DFT results

RPBE predicts that Si substituting for W at the coincidence interface of tetragonal WSi2(110) with Si-terminated 3C-SiC(111) (one antisite atom per 0.71 nm², matched at 4:9 surface cells, rotated by 0.2°, SiC strained by -1.7% and -2.5%) (remark: the same calculation in r2SCAN missed its lab check; an idealized interface, with no sites tried inside the SiC) has a Rice–Wang strengthening energy per antisite atom on the WSi$_{2}$ fracture surface (positive if strengthening, negative if embrittling) of -1.59 eV.
RPBE gives Cu substituting for Al at the coincidence interface of Al-terminated θ-CuAl2(001) with TiN(001) (interface area per antisite atom 0.72 nm², commensurate at 1:4 surface cells, 0° twist, TiN strains 0.3% / 0.3%) (remark: the same calculation in r2SCAN missed its lab check; an idealized interface, with no sites tried inside the TiN) a Rice–Wang strengthening energy per antisite atom on the CuAl$_{2}$ fracture surface (positive if strengthening, negative if embrittling) of 0.13 eV.
RPBE gives W substituting for Si at the coincidence interface of tetragonal WSi$_{2}$(110) with Ta-terminated WC-type TaN(0001) (interface area per antisite atom 0.71 nm², commensurate at 4:9 surface cells, 0.2° twist, TaN strains 3.1% / 2.3%) (remark: the same calculation in r2SCAN missed its lab check; an idealized interface, with no sites tried inside the TaN; the conductor would break within itself first) a Rice–Wang strengthening energy per antisite atom on the TaN fracture surface (positive if strengthening, negative if embrittling) of 1.97 eV.
DFT-PBEsol predicts that cobalt substituted for silicon at the coincidence interface between silicon-terminated CoSi$_{2}$(111) and tantalum-terminated WC-structured TaN(0001) (interface area per antisite atom 0.86 nm², commensurate at 7:12 surface cells, 10.9° twist, TaN strains -2.2% / -2.2%) (remark: the same calculation in r2SCAN missed its lab check; an idealized interface, with no sites tried inside the TaN; the conductor would break within itself first) has a Rice–Wang strengthening energy per antisite atom on the CoSi$_{2}$ fracture surface (positive if strengthening, negative if embrittling) of -0.42 eV.
DFT-r2SCAN predicts that Si substituting for Co at the coincidence interface of Si-terminated CoSi2(111) with Ti(0001) (antisite density one per 0.86 nm², 7:12 coincidence cell, 10.9° rotation, Ti strained by -2.2% and -2.2%) (remark: this method missed its lab check; an idealized interface, with no sites tried inside the Ti; the partner has distorted; the fracture surfaces are metastable; the host has moments that may be an artifact; the interface was relaxed in a higher electronic state; the conductor would break within itself first) has a Rice–Wang work-of-separation change per antisite atom with the antisite on the Ti fracture surface, negative if embrittling of -2.32 eV and a change in the work of separation per area (antisite atom on the Ti fracture surface) of -0.43 J/m².
RPBE predicts that Mo substituting for Si at the coincidence interface of tetragonal MoSi2(110) with Ta-terminated WC-type TaN(0001) (one antisite atom per 0.71 nm², matched at 4:9 surface cells, rotated by 0.1°, TaN strained by 2.8% and 2.5%) (remark: the same calculation in r2SCAN missed its lab check; an idealized interface, with no sites tried inside the TaN; the conductor would break within itself first) has a Rice–Wang strengthening energy per antisite atom on the MoSi$_{2}$ fracture surface (positive if strengthening, negative if embrittling) of -0.17 eV.
DFT-PBEsol predicts that Si occupying a Ni site at the coincidence-site-lattice Σ5 (210)[001] symmetric tilt boundary in fluorite NiSi$_{2}$ (antisite coverage of 1 atom per 1.30 nm²) (remark: not checked against measurements; the fracture surfaces are metastable; the cut leaves faces that lie above the crystal's plain ones) has a ΔW$_{sep}$ per antisite atom (Rice-Wang, negative for embrittlement), antisite atom in its lowest-energy site on either fracture surface of -0.88 eV.
rev-vdW-DF2 gives Ni substituting for Al at the coincidence interface of NiAl(110) with two sheets of graphene (1.04 nm² per antisite atom, surface-cell ratio 9:20, rotation angle 30°, 0.8% and -1.2% strain applied to graphene) (remark: the same calculation in r2SCAN missed its lab check; an idealized interface, with no sites tried inside the graphene) a Rice–Wang strengthening energy per antisite atom on the NiAl fracture surface (positive if strengthening, negative if embrittling) of 0.00 eV.
RPBE predicts that TiSi$_{2}$ (Strukturbericht C54), (101) twin boundary, Ti on Si site (one antisite atom per 0.80 nm², with a the shortest axis and c the longest) (remark: not checked against measurements) has a Rice-Wang embrittlement energy per antisite atom, negative if embrittling, antisite atom left where cleavage leaves it of -0.72 eV.
DFT-r2SCAN predicts that Sc at the Al site in the (111)-oriented Al$_{3}$Sc/TiN coincidence-lattice interface with Ti-terminated TiN (interface area per antisite atom 0.87 nm², commensurate at 1:4 surface cells, 0° twist, TiN strains -3.4% / -3.4%) (remark: this method missed its lab check; an idealized interface, with no sites tried inside the TiN; the conductor would break within itself first) has a Rice–Wang strengthening energy per antisite atom on the Al$_{3}$Sc fracture surface (positive if strengthening, negative if embrittling) of -0.58 eV and a work-of-separation change per unit area with the antisite atom on the Al$_{3}$Sc fracture surface of -0.11 J/m^2.
DFT-PBEsol gives Al substituting for Cu at the (112)[1-10] symmetric tilt grain boundary in θ-CuAl2 (one antisite atom per 0.83 nm²) (remark: not checked against measurements; the fracture surfaces are metastable) a ΔW$_{sep}$ per antisite atom (Rice-Wang, negative for embrittlement), antisite atom in its lowest-energy site on either fracture surface of -0.42 eV.
DFT-PBEsol predicts that Co occupying a Si site at the coincidence-site-lattice Σ5 (310)[001] symmetric tilt boundary in fluorite CoSi$_{2}$ (antisite coverage of 1 atom per 0.89 nm²) (remark: not checked against measurements; the fracture surfaces are metastable) has a Rice-Wang embrittlement energy per antisite atom, negative if embrittling, antisite atom left where cleavage leaves it of -0.51 eV.
DFT-r2SCAN predicts that C11b WSi$_{2}$ with W substituted on Si sites at the (114)[1$\bar{1}$0] symmetric tilt grain boundary (antisite coverage of 1 atom per 0.82 nm²) (remark: not checked against measurements; the fracture surfaces are metastable) has a Rice-Wang embrittlement energy per antisite atom, negative if embrittling, antisite atom left where cleavage leaves it of 0.87 eV, a change in the work of separation per area (antisite atom left where the cleavage finds it) of 0.17 J/m² and a free-surface segregation energy from a substitutional site in bulk WSi2 (negative if bound) (antisite atom left where the cleavage finds it) of -2.37 eV.
DFT-PBEsol gives Si substituting for Ti at the coincidence interface of C54 TiSi2(001) with Ta-terminated WC-type TaN(0001) (antisite density one per 1.38 nm², 7:19 coincidence cell, 4.2° rotation, TaN strained by -1.2% and -1.8%, cell setting with a shortest and c longest) (remark: the same calculation in r2SCAN missed its lab check; an idealized interface, with no sites tried inside the TaN; the conductor would break within itself first) a Rice–Wang strengthening energy per antisite atom on the TiSi$_{2}$ fracture surface (positive if strengthening, negative if embrittling) of -0.08 eV.
RPBE gives Rh_Al at the Σ3 (111)[1$\bar{1}$0] STGB in CsCl-type RhAl (antisite coverage of 1 atom per 0.61 nm²) (remark: not checked against measurements; the fracture surfaces are metastable) a Rice-Wang embrittlement energy per antisite atom, negative if embrittling, antisite atom left where cleavage leaves it of 0.14 eV.
DFT-PBEsol predicts that Ti substituting for Si at the coincidence interface of C54 TiSi2(001) with Ru(0001) (one antisite atom per 0.79 nm², matched at 1:3 surface cells, rotated by 29.9°, Ru strained by 2% and 1.4%, with a the shortest axis and c the longest) (remark: the same calculation in r2SCAN missed its lab check; an idealized interface, with no sites tried inside the Ru; the conductor would break within itself first) has a Rice–Wang work-of-separation change per antisite atom with the antisite on the Ru fracture surface, negative if embrittling of -0.04 eV.
DFT-r2SCAN gives Si substituting for Ni at the coincidence interface of Si-terminated NiSi2(111) with Ti-terminated TiN(111) (interface area per antisite atom 0.88 nm², commensurate at 7:12 surface cells, 10.9° twist, TiN strains -2.8% / -2.8%) (remark: this method missed its lab check; an idealized interface, with no sites tried inside the TiN; the conductor would break within itself first) a Rice–Wang strengthening energy per antisite atom on the NiSi$_{2}$ fracture surface (positive if strengthening, negative if embrittling) of -0.05 eV and a work-of-separation change per unit area with the antisite atom on the NiSi$_{2}$ fracture surface of -0.01 J/m^2.
RPBE predicts that C11b MoSi$_{2}$ with Si substituted on Mo sites at the (112)[1$\bar{1}$0] symmetric tilt grain boundary (antisite coverage of 1 atom per 0.82 nm²) (remark: not checked against measurements) has a ΔW$_{sep}$ per antisite atom (Rice-Wang, negative for embrittlement), antisite atom in its lowest-energy site on either fracture surface of -1.70 eV.
DFT-r2SCAN gives Al replacing Sc at the Σ3 (112) symmetric tilt boundary about [1$\bar{1}$0] in Cu3Au-type Al$_{3}$Sc (antisite coverage of 1 atom per 1.64 nm²) (remark: not checked against measurements; the host has moments that may be an artifact; the cut leaves faces that lie above the crystal's plain ones) a ΔW$_{sep}$ per antisite atom (Rice-Wang, negative for embrittlement), antisite atom in its lowest-energy site on either fracture surface of -0.91 eV, a change in work of separation normalised per unit area, antisite at its most stable site on either fracture surface of -0.09 J/m^2 and a surface segregation energy of an antisite defect in bulk Al$_{3}$Sc, most stable site on either fracture surface, negative if bound of -2.63 eV.
RPBE predicts that W substituting for Si at the coincidence interface of tetragonal WSi2(110) with N-terminated TiN(111) (one antisite atom per 0.71 nm², matched at 4:9 surface cells, rotated by 0.2°, TiN strained by 1.2% and 0.4%) (remark: the same calculation in r2SCAN missed its lab check; an idealized interface, with no sites tried inside the TiN) has a Rice–Wang strengthening energy per antisite atom on the WSi$_{2}$ fracture surface (positive if strengthening, negative if embrittling) of -0.86 eV.
DFT-PBEsol gives Si substituting for Co at the coincidence interface of Si-terminated CoSi2(111) with Si-terminated 3C-SiC(111) (interface area per antisite atom 1.10 nm², commensurate at 9:13 surface cells, 13.9° twist, SiC strains 1.5% / 1.5%) (remark: the same calculation in r2SCAN missed its lab check; an idealized interface, with no sites tried inside the SiC) a Rice–Wang strengthening energy per antisite atom on the CoSi$_{2}$ fracture surface (positive if strengthening, negative if embrittling) of -1.38 eV.
RPBE predicts that Al-for-Ru substitution at the CSL interface of RuAl(110) and TiN(111) (N-terminated) (interface area per antisite atom 1.64 nm², commensurate at 13:21 surface cells, 11.3° twist, TiN strains 1.7% / -1.2%) (remark: the same calculation in r2SCAN missed its lab check; an idealized interface, with no sites tried inside the TiN) has a Rice–Wang strengthening energy per antisite atom on the TiN fracture surface (positive if strengthening, negative if embrittling) of 0.12 eV.
DFT-r2SCAN predicts that substitutional Mo on Si sites at the MoSi$_{2}$(110)/TiN(111) interface (tetragonal MoSi$_{2}$, Ti-terminated TiN) (interface area per antisite atom 0.71 nm², commensurate at 4:9 surface cells, 0.1° twist, TiN strains 0.9% / 0.6%) (remark: this method missed its lab check; an idealized interface, with no sites tried inside the TiN; the conductor would break within itself first) has a Rice–Wang strengthening energy per antisite atom on the MoSi$_{2}$ fracture surface (positive if strengthening, negative if embrittling) of -0.82 eV and a work-of-separation change per unit area with the antisite atom on the MoSi$_{2}$ fracture surface of -0.19 J/m^2.
DFT-r2SCAN gives substitutional Al on Sc sites at the Al$_{3}$Sc(111)/TaN(0001) interface (WC-type TaN, Ta-terminated) (interface area per antisite atom 0.87 nm², commensurate at 1:4 surface cells, 0° twist, TaN strains -1.6% / -1.6%) (remark: this method missed its lab check; an idealized interface, with no sites tried inside the TaN; the host has moments that may be an artifact; the conductor would break within itself first) a Rice–Wang strengthening energy per antisite atom on the Al$_{3}$Sc fracture surface (positive if strengthening, negative if embrittling) of 0.05 eV and a work-of-separation change per unit area with the antisite atom on the Al$_{3}$Sc fracture surface of 0.01 J/m^2.
RPBE+D4 gives Si substituting for Ti at the coincidence interface of C54 TiSi2(001) with two sheets of graphene (one antisite atom per 0.59 nm², matched at 1:4 surface cells, rotated by 0.1°, graphene strained by -2.8% and -3.4%, with a the shortest axis and c the longest) (remark: the same calculation in r2SCAN missed its lab check; an idealized interface, with no sites tried inside the graphene) a Rice–Wang strengthening energy per antisite atom on the TiSi$_{2}$ fracture surface (positive if strengthening, negative if embrittling) of -0.19 eV.
RPBE gives Si substituting for Co at the coincidence interface of B20 CoSi(001) with Ru(0001) (antisite density one per 0.96 nm², 5:15 coincidence cell, 11.6° rotation, Ru strained by 2.5% and -1.4%) (remark: the same calculation in r2SCAN missed its lab check; an idealized interface, with no sites tried inside the Ru; the interface was relaxed in a higher electronic state; the host has moments that may be an artifact; the conductor would break within itself first) a Rice–Wang work-of-separation change per antisite atom with the antisite on the Ru fracture surface, negative if embrittling of -0.52 eV.
DFT-PBEsol predicts that Al_Ni at the Σ3 (112)[1$\bar{1}$0] STGB in CsCl-type NiAl (antisite coverage of 1 atom per 0.80 nm²) (remark: not checked against measurements) has a ΔW$_{sep}$ per antisite atom (Rice-Wang, negative for embrittlement), antisite atom in its lowest-energy site on either fracture surface of -1.31 eV.
DFT-PBEsol gives Al_Ru at the Σ3 (111)[1$\bar{1}$0] STGB in CsCl-type RuAl (antisite coverage of 1 atom per 0.62 nm²) (remark: not checked against measurements; the fracture surfaces are metastable) a ΔW$_{sep}$ per antisite atom (Rice-Wang, negative for embrittlement), antisite atom in its lowest-energy site on either fracture surface of -2.16 eV.
DFT-r2SCAN predicts that Cu substituting for Al at the metastable form of the coincidence interface of Al-terminated θ-CuAl2(001) with Ta-terminated WC-type TaN(0001) (interface area per antisite atom 1.08 nm², commensurate at 3:15 surface cells, 15° twist, TaN strains 0.1% / -3.7%) (remark: this method missed its lab check; an idealized interface, with no sites tried inside the TaN; the clean interface may be only metastable; the host has moments that may be an artifact; the conductor would break within itself first; the fracture surfaces are metastable) has a Rice–Wang strengthening energy per antisite atom on the TaN fracture surface (positive if strengthening, negative if embrittling) of -0.81 eV and a work-of-separation change per unit area with the antisite atom on the TaN fracture surface of -0.12 J/m^2.
DFT-r2SCAN predicts that Mo substituting for Si at the coincidence interface of tetragonal MoSi2(110) with β-Si3N4(0001) (interface area per antisite atom 0.53 nm², commensurate at 3:1 surface cells, 29.9° twist, Si$_{3}$N$_{4}$ strains 3.1% / 2.8%) (remark: this method missed its lab check; an idealized interface, with no sites tried inside the Si3N4; the fracture surfaces are metastable) has a Rice–Wang strengthening energy per antisite atom on the MoSi$_{2}$ fracture surface (positive if strengthening, negative if embrittling) of 0.72 eV and a work-of-separation change per unit area with the antisite atom on the MoSi$_{2}$ fracture surface of 0.22 J/m^2.
DFT-r2SCAN predicts that Si substituting for Ti at the coincidence interface of C54 TiSi2(001) with bcc Ta(110) (one antisite atom per 1.18 nm², matched at 6:15 surface cells, rotated by 10.7°, Ta strained by 1.6% and 0.2%, with a the shortest axis and c the longest) (remark: this method missed its lab check; an idealized interface, with no sites tried inside the Ta; the conductor would break within itself first) has a Rice–Wang work-of-separation change per antisite atom with the antisite on the Ta fracture surface, negative if embrittling of -1.12 eV and a change in the work of separation per area (antisite atom on the Ta fracture surface) of -0.15 J/m².
DFT-r2SCAN predicts that Mo substituting for Si at the coincidence interface of tetragonal MoSi2(110) with Ti(0001) (antisite density one per 0.71 nm², 4:9 coincidence cell, 0.1° rotation, Ti strained by 2.8% and 2.5%) (remark: this method missed its lab check; an idealized interface, with no sites tried inside the Ti; a lower, rearranged form isn't counted; the conductor would break within itself first) has a Rice–Wang strengthening energy per antisite atom on the MoSi$_{2}$ fracture surface (positive if strengthening, negative if embrittling) of -0.78 eV and a work-of-separation change per unit area with the antisite atom on the MoSi$_{2}$ fracture surface of -0.18 J/m^2.